First-principles data

| formula | space group | method | relative energy vs. the R3m ordering with 33% heteroatomic pairs [meV/atom] |
|---|---|---|---|
| monoclinic KBiSSe | P2/m, monoclinic | PET-OMAD-S+D3(BJ) (machine-learned potential) | 8.473 |